{"formula": "RhNaSe₂", "sg": "R3m", "xc": "PBEsol", "reciprocal of the direction-averaged inverse hole effective mass [m_0]": 1.488, "shear modulus (VRH average) [GPa]": 22.78, "E_VRH [GPa]": 60.59, "second-order elastic constant C11 [GPa]": 120.0, "second-order elastic constant C12 [GPa]": 45.72}
{"formula": "GaAlTa₈Ge₂", "sg": "P422", "case": "under biaxial strain of +1.2% in the (001) plane", "xc": "PET-OMAD-S (machine-learned potential)", "E_strain [meV atom⁻¹]": 4.553, "average of the two in-plane principal stresses (tension taken as positive) [GPa]": 3.627}
{"formula": "Ba2SbAs3Bi2", "sg": "P1", "xc": "PET-OMat-S (machine-learned potential)", "speed of sound (shear waves, polycrystal) [km/s]": 1.315, "elastic Debye temperature θ_D [K]": 134.7}
{"formula": "SnGe₄", "sg": "R3m", "case": "uniaxial [0001] strain of -0.8%", "xc": "HSE06", "computed band gap E_g [eV]": 0.0}
{"formula": "sodium bisulfide", "sg": "C2", "xc": "HSE06", "computed lowest direct bandgap [eV]": 4.402}
{"formula": "BeRbCl₃", "sg": "Cmc2₁", "case": "uniaxial [001] strain of +1.6%", "xc": "PBEsol", "static relative permittivity": 6}
{"formula": "WScBaNaO₆", "sg": "F4̄3m", "xc": "PBEsol", "shear modulus (VRH average) [GPa]": 88.51, "E_VRH [GPa]": 224.4, "second-order elastic constant C11 [GPa]": 315.3, "second-order elastic constant C12 [GPa]": 83.54, "second-order elastic constant C44 [GPa]": 73.83}
{"formula": "Al₂S₂Se", "sg": "I4₁md", "xc": "r2SCAN", "m_e* [m_0]": 0.40}